First-principles data

Compound & Symmetry & Functional & Modulus of rigidity (G) [GPa] & Modulus of elasticity [GPa] \\
\hline
Al2RhSr & #63 & DFT-r2SCAN & 36 & 90 \\